compound	symmetry	method	formation energy per atom [eV per atom]
Mg<sub>2</sub>BN<sub>2</sub>Cl	C2/c	PET-MAD-S 1.6 (machine-learned potential)	-1.4